First-principles data

1. CsCl-type UAs(110) slab, 7.3-Å-thick slab: LDA magnetization M 1.2 μB per atom
2. BaAuSbSe$_{3}$ in P2$_{1}$/m, no. 11, P on the Sb site (PSb), 1 in every 4 substituted: r2SCAN+SOC mean density of states in a window of roughly ±0.4 eV centred on E$_{F}$ 0.104 states/eV per atom
3. portlandite (CaH$_{2}$O$_{2}$), neutral O interstitial ($\mathrm{O_{i}}$), pure-element reservoirs, 45-atom supercell: MS0 (remark: doubtful: it includes the strain energy of another functional's geometry) formation energy E$_{f}$ 0.9 eV
4. InAlAs2 in Amm2, Sb substituting for As (next to 1 As), 1 in 18: N12 (remark: doubtful: it includes the strain energy of another functional's geometry) substitutional energy 0.1 eV
5. Li2AlGaSe4 in P-42m: r2SCAN V/N 23 Å³ per atom
6. BeCd4Se2S3 in C2: PET-OMAD-S+D3(BJ) (machine-learned potential) isotropic shear modulus μ (Hill approximation) 20.85 GPa, Young's modulus (Voigt–Reuss–Hill average) 56.58 GPa, highest zone-center phonon frequency of the computed cell 545.4 1/cm, enthalpy of mixing ΔH$_{mix}$ from the I$\bar{4}$ end members BeCd$_{4}$Se$_{5}$ and BeCd$_{4}$S$_{5}$ 3.446 meV/atom, ν$_{H}$ 0.357, polycrystalline longitudinal sound velocity 4.231 km/s
7. BaAgHgGa3 in P63/mmc: HSE12s mean density of states in a window of roughly ±0.4 eV centred on E$_{F}$ 0.319 states/eV per atom
8. Cr$_{3}$As in Pm$\bar{3}$n, no. 223, neutral interstitial H ($\mathrm{H_{i}}$), pure-element reservoirs, 32-atom supercell: OFR2 (remark: doubtful: it includes the strain energy of another functional's geometry) formation energy E$_{f}$ 0.8 eV
9. Pd$_{3}$In$_{2}$Sb, (110)-cut slab, roughly 12 angstroms thick, using the ordered phase's crystallographic axes, outermost indium atoms replaced by gallium: r2SCAN work function φ 4.5 eV
10. FrKI2 in R-3m, (10-10) surface, 9.0 Å film: PBEsol calculated electronic band gap 2.6 eV
11. VHf$_{3}$NbC$_{5}$, (010)-cut slab, roughly 9 angstroms thick, using the ordered phase's crystallographic axes, outermost niobium atoms replaced by tungsten: WC work function φ 3.6 eV
12. AgCuCdGeSe$_{4}$ in I$\bar{4}$, no. 82, Tl on the Cd site (TlCd), 1 in every 4 substituted: HSE06 (remark: doubtful: it includes the strain energy of another functional's geometry) substitutional energy 1.3 eV
13. MgLaCuZn in F-43m, (110) surface, 4.9 Å film: MS-PBEl mean density of states in a window of roughly ±0.2 eV centred on E$_{F}$ 0.731 states/eV per atom
14. Hf$_{3}$UN$_{4}$ in Pm$\bar{3}$m, no. 221: HISS calculated electronic band gap 0.0 eV
15. CsNa$_{2}$H$_{3}$(100) slab in Immm, no. 71, 8.2-Å-thick slab: LDA ionization potential (IP) 3.6 eV
16. Nb$_{2}$MoGe$_{2}$ in P4/mbm, no. 127: HSE06 mean density of states in a window of roughly ±0.4 eV centred on E$_{F}$ 0.484 states/eV per atom